{"compound": "MnF2", "space_group": "P-3m1", "method": "r2SCAN+rVV10", "remark": "the magnetic order is undecided", "largest atomic moment [μB]": 4.26, "magnetisation [T]": 1.51, "lead of parallel spins over the best other order [meV per magnetic atom]": -1, "experimental value": "MnF2 (rutile, P42/mnm): ordered moment = 5 μB (for Mn)"}
{"compound": "Ni4TiO6", "space_group": "Fddd", "method": "r2SCAN+U", "volume [Å³/atom]": 9.9}
{"compound": "TlZn2RhSe4", "space_group": "R-3m", "method": "r2SCAN", "formation energy [eV/atom]": -0.65}
{"compound": "YAgTe2", "space_group": "P3m1", "method": "r2SCAN+rVV10", "density [g/cm³]": 5.99, "energy above competing phases [meV/atom]": 31, "cohesive energy [eV/atom]": 4.18, "experimental value": "density = 6.6 g/cm³ (trigonal, CuScS2 type, X-ray)"}
{"compound": "SnPO4", "space_group": "C2/c", "method": "HSE06", "calculated least direct gap [eV]": 4.97, "calculated band gap with spin-orbit coupling [eV]": 4.80, "density [g/cm³]": 4.10, "energy above competing phases [meV/atom]": 21}
{"compound": "LaTiO2N", "space_group": "I212121", "method": "r2SCAN", "formation energy [eV/atom]": -2.99}
{"compound": "SrLaYO4", "space_group": "Pnma", "method": "r2SCAN", "formation energy [eV/atom]": -3.54}
{"compound": "SmCoGe2", "space_group": "Cmcm", "system": "(010) surface", "method": "r2SCAN", "adsorption energy of whole CH4 in r2SCAN [eV]": -0.15}
{"compound": "Ti4Au4N3", "space_group": "R-3m", "method": "r2SCAN", "volume [Å³/atom]": 13.1}
{"compound": "Y2Cu2O2(OH)SeS", "space_group": "R3m", "method": "r2SCAN+D4", "density [g/cm³]": 5.28, "energy above competing phases [meV/atom]": 35, "states at Fermi level [per eV per atom]": 0.25}
{"compound": "Li7Ag2As3", "space_group": "Cc", "method": "r2SCAN", "bulk modulus [GPa]": 51}
{"compound": "K3BiCl6", "space_group": "P21/c", "system": "spin-paired calculation", "method": "HSEsol", "calculated band gap [eV]": 4.90}
{"compound": "Bi(HSeO3)(SeO3)", "space_group": "Cmc21", "method": "HSE06", "calculated least direct gap [eV]": 5.25}
{"compound": "ordered PtGa0.5Al0.5", "space_group": "P21", "method": "r2SCAN+rVV10", "density [g/cm³]": 13.89, "energy above competing phases [meV/atom]": 7, "cohesive energy [eV/atom]": 5.64, "states at Fermi level [per eV per atom]": 0.18}
{"compound": "Sc2GeO5", "space_group": "Cmcm", "method": "r2SCAN, of the electrons alone, at long wavelengths", "birefringence": 0.021, "refractive index": 1.971}
{"compound": "KCuZrTeSe2", "space_group": "Cmcm", "method": "r2SCAN", "magnetic moment [μB/atom]": 0.00}